DFT results

Compound, Symmetry, Theory, Remark, net magnetization [μ_B/atom]
Ba3ZrRu2O9, "P63/mmc, #194", r2SCAN, the magnetic order is undecided, 0.1
rutile (titanium dioxide), -, r2SCAN, -, 0.0